DFT results

Task: estimate the LDA result for ScInBN3 (space group C2/m, No. 12).
Answer: mean bond length between the B site and its 6 nearest neighbours 2.144 Å

Task: estimate the PBEsol result for Sc2GaB3N6 (space group Cm, No. 8).
Answer: mean bond length between the B site and its 6 nearest neighbours 2.063 Å